Computed values

Within r²SCAN, U4ON3 in Pm-3m is found to have an atomic volume of 14.5 Å³ per atom.